Calculated properties

compound  system  method  remark  result
ScBr3 + BCl3 → ScBr2Cl + BBrCl2 (gas-phase ligand exchange)  -  PW6B95-D3(BJ)//ωB97X-D3(BJ)  not checked against measurements  ΔH of reaction at 298 K 12.8 kJ mol⁻¹
SiHBr3 + AlH3 → SiH2Br2 + AlH2Br (gas-phase ligand exchange)  -  CCSD(T)//ωB97X-D3(BJ)  not checked against measurements  ΔH of reaction at 298 K -78.2 kJ mol⁻¹
the gas-phase ligand exchange TiHBr3 + BH3 → TiH2Br2 + BH2Br  -  PW6B95-D3(BJ)//ωB97X-D3(BJ)  not checked against measurements  ΔH of reaction at 298 K 109.4 kJ mol⁻¹
gas-phase oxidative addition TaHCp2 + HCl → TaH2Cp2Cl  -  r2SCAN-D4//ωB97X-D3(BJ)  the same calculation in ωB97M-V missed its lab check on transition metals' reaction enthalpies; strong spin-orbit coupling is left out; the path may end in a higher isomer of the product  ΔH of reaction at 298 K -192.2 kJ mol⁻¹
the gas-phase protolysis Mo(NH2)2Cl3 + NH3 → Mo(NH2)3Cl2 + HCl  -  r2SCAN-D4//ωB97X-D3(BJ)  the same calculation in ωB97M-V missed its lab check on transition metals' reaction enthalpies  ΔH of reaction at 298 K 34.6 kJ mol⁻¹
gas-phase reaction Ir(OH)3F3 + H2O → Ir(OH)4F2 + HF  -  ωB97M-V//ωB97X-D3(BJ)  this method missed its lab check on transition metals' reaction enthalpies; strong spin-orbit coupling is left out  ΔH of reaction at 298 K 3.0 kJ mol⁻¹; ΔG_r at 1 bar and 100 °C 2.2 kJ mol⁻¹; ΔG_r at 1 bar and 200 °C 1.9 kJ mol⁻¹; ΔG_r at 1 bar and 300 °C 1.4 kJ mol⁻¹; ΔG_r at 1 bar and 400 °C 0.8 kJ mol⁻¹
the gas-phase silylation Ti(CH3)2Cp2 + SiH4 → Ti(SiH3)(CH3)2Cp + CpH  -  r2SCAN-D4//ωB97X-D3(BJ)  not checked against measurements  ΔH of reaction at 298 K 165.7 kJ mol⁻¹
protolysis of Sn(N(CH3)2)4 by N2H4 in the gas phase, giving Sn(N(CH3)2)3(NH2NH) and HN(CH3)2  -  ωB97M-V//ωB97X-D3(BJ)  -  ΔH of reaction at 298 K 3.5 kJ mol⁻¹; ΔG_r at 1 bar and 100 °C -8.5 kJ mol⁻¹; ΔG_r at 1 bar and 200 °C -11.8 kJ mol⁻¹; ΔG_r at 1 bar and 300 °C -15.1 kJ mol⁻¹; ΔG_r at 1 bar and 400 °C -18.3 kJ mol⁻¹
gas-phase reaction WHCl5 + H2 → WH2Cl4 + HCl  -  r2SCAN-D4//ωB97X-D3(BJ)  the same calculation in ωB97M-V missed its lab check on transition metals' reaction enthalpies  ΔH of reaction at 298 K 35.5 kJ mol⁻¹
the gas-phase silylation Ir(acac)(cod) + SiH2Cl2 → Ir(SiHCl2)(cod) + Hacac  Hacac: acetylacetone (enol), acac: acetylacetonate, cod: 1,5-cyclooctadiene  r2SCAN-D4//ωB97X-D3(BJ)  not checked against measurements; an atom bridges the metal and another atom in the product  ΔH of reaction at 298 K 101.7 kJ mol⁻¹
gas-phase silylation Pt(MeCp)(CH3)3 + Si2Cl6 → Pt(SiCl3)(MeCp)(CH3)2 + SiCl3CH3  -  ωB97M-V//ωB97X-D3(BJ)  not checked against measurements  ΔH of reaction at 298 K -182.5 kJ mol⁻¹; ΔG_r at 1 bar and 100 °C -181.8 kJ mol⁻¹; ΔG_r at 1 bar and 200 °C -182.3 kJ mol⁻¹; ΔG_r at 1 bar and 300 °C -183.0 kJ mol⁻¹; ΔG_r at 1 bar and 400 °C -183.9 kJ mol⁻¹
gas-phase protolysis ScCp2Cl + N2H4 → Sc(NH2NH)CpCl + CpH  -  PW6B95-D3(BJ)//ωB97X-D3(BJ)  the same calculation in ωB97M-V missed its lab check on transition metals' reaction enthalpies  ΔH of reaction at 298 K 60.0 kJ mol⁻¹
Al(N(CH3)2)3 + Br → Al(CH3NCH2)(N(CH3)2)2 + HBr (gas-phase abstraction)  -  r2SCAN-D4//ωB97X-D3(BJ)  -  ΔH of reaction at 298 K -4.4 kJ mol⁻¹
gas-phase ligand exchange SnCl2 + SiH3N(CH3)2 → Sn(N(CH3)2)Cl + SiH3Cl  -  ωB97M-V//ωB97X-D3(BJ)  not checked against measurements  ΔH of reaction at 298 K 33.0 kJ mol⁻¹; ΔG_r at 1 bar and 100 °C 39.2 kJ mol⁻¹; ΔG_r at 1 bar and 200 °C 40.9 kJ mol⁻¹; ΔG_r at 1 bar and 300 °C 42.6 kJ mol⁻¹; ΔG_r at 1 bar and 400 °C 44.3 kJ mol⁻¹
gas-phase protolysis ScCp2Cl + N2H4 → Sc(NH2NH)Cp2 + HCl  -  PBE0-D3(BJ)//ωB97X-D3(BJ)  the same calculation in ωB97M-V missed its lab check on transition metals' reaction enthalpies  ΔH of reaction at 298 K 87.4 kJ mol⁻¹
the gas-phase protolysis Si(OCH3)4 + HCl → SiCl(OCH3)3 + CH3OH  -  PBE0-D3(BJ)//ωB97X-D3(BJ)  -  ΔH of reaction at 298 K 4.9 kJ mol⁻¹
vapor-phase ligand-exchange reaction of Hf(N(CH3)2)4 with SiCl4 to Hf(N(CH3)2)3Cl + SiCl3N(CH3)2  -  r2SCAN-D4//ωB97X-D3(BJ)  not checked against measurements  ΔH of reaction at 298 K -107.6 kJ mol⁻¹
gas-phase oxidative insertion of Rh(Me-amd)(CO)2 into H2S to form RhH(Me-amd)(SH)(CO)2  Me-amd: N,N'-dimethylacetamidinate  ωB97M-V//ωB97X-D3(BJ)  this method missed its lab check on transition metals' reaction enthalpies; a species has a lower, rearranged form  ΔH of reaction at 298 K 10.4 kJ mol⁻¹; ΔG_r at 1 bar and 100 °C 67.9 kJ mol⁻¹; ΔG_r at 1 bar and 200 °C 83.5 kJ mol⁻¹; ΔG_r at 1 bar and 300 °C 98.9 kJ mol⁻¹; ΔG_r at 1 bar and 400 °C 114.1 kJ mol⁻¹
gas-phase abstraction SiH(N(CH3)2)3 + NH2 → Si(N(CH3)2)3 + NH3  -  ωB97M-V//ωB97X-D3(BJ)  -  ΔH of reaction at 298 K -46.1 kJ mol⁻¹; ΔG_r at 1 bar and 100 °C -52.6 kJ mol⁻¹; ΔG_r at 1 bar and 200 °C -54.0 kJ mol⁻¹; ΔG_r at 1 bar and 300 °C -55.2 kJ mol⁻¹; ΔG_r at 1 bar and 400 °C -56.2 kJ mol⁻¹
ReF6 + AlH3 → ReHF5 + AlH2F (gas-phase ligand exchange)  -  PBE0-D3(BJ)//ωB97X-D3(BJ)  not checked against measurements; strong spin-orbit coupling is left out  ΔH of reaction at 298 K -97.9 kJ mol⁻¹